First-principles data

Formula  Symmetry  System  Theory  Result
GeIrTa  F-43m, cubic  -  PBEsol  lowest optical phonon at the zone centre (negative if imaginary) 180.8 cm⁻¹; mean electronic relative permittivity 18.41; mean lattice thermal conductivity at 300 K 33.02 W/(m K); mean lattice thermal conductivity at 300 K with a single isotope of each element 34.32 W/(m K); long-wavelength refractive index (mean over directions) 4.290; birefringence (extraordinary less ordinary index) 0.000
4H-Ge  P63/mmc, hexagonal  +3.6% biaxial strain in the (11-20) plane  r2SCAN  lowest optical phonon at the zone centre (negative if imaginary) 52.20 cm⁻¹
GePt3Si2TiZr2  Imm2, orthorhombic  -  PBEsol  lowest optical phonon at the zone centre (negative if imaginary) 93.98 cm⁻¹; mean electronic relative permittivity 17.30; long-wavelength refractive index (mean over directions) 4.160
BaSbO3  R3  on the lattice of BaBiO3  HSE06  lowest optical phonon at the zone centre (negative if imaginary) -116.7 cm⁻¹
Hg2S4SnZn  I-42m, tetragonal  -  PBEsol  lowest optical phonon at the zone centre (negative if imaginary) 23.94 cm⁻¹; mean electronic relative permittivity 8.954; long-wavelength refractive index (mean over directions) 2.992
chalcopyrite As2CdSi  -  +3% shear strain between [110] and [001]  HSE06  lowest optical phonon at the zone centre (negative if imaginary) 52.49 cm⁻¹
B19 IrW  Pmma, orthorhombic  -  rVV10  lowest optical phonon at the zone centre (negative if imaginary) 91.36 cm⁻¹
PbSe2Zn  I-42d, tetragonal  -  PBEsol  lowest optical phonon at the zone centre (negative if imaginary) 38.91 cm⁻¹
Cs2K2OAt2  I4/mmm  on the lattice of Cs2Rb2OAt2  PBE0  lowest optical phonon at the zone centre (negative if imaginary) 27.18 cm⁻¹
TaTiSi  I4/mmm  -  r2SCAN  lowest optical phonon at the zone centre (negative if imaginary) 99.63 cm⁻¹
BaO8Sb2Zr  P-3m1, trigonal  -  PBEsol  lowest optical phonon at the zone centre (negative if imaginary) -76.18 cm⁻¹; mean electronic relative permittivity 3.709; long-wavelength refractive index (mean over directions) 1.926; birefringence (extraordinary less ordinary index) -0.045
Cd2Hg3STe4  R3m, rhombohedral  -  PET-MAD-S 1.6+D3(BJ) (machine-learned potential)  lowest optical phonon at the zone centre (negative if imaginary) 11.05 cm⁻¹